Simulation summary

DFT (r2SCAN) gives V_O× in Ca₂RuO₄ (dicalcium ruthenate) (space group Pbca) a change of the net moment by a vacancy of 0.00 μB.

DFT (r2SCAN) predicts that a (101̄6) slab of Zr₂TiN (space group P6₃/mmc) has a work function of 3.22 eV.

r2SCAN, against HSE06's band edges gives Si_S in rock-salt magnesium sulfide a peak of the defect's emission of 1.33 eV and a defect's classical barrier to capture of 0.69 eV.

HSE06+D3 gives Ge2TeSe (space group R-3m) a formation energy of -0.13 eV per atom.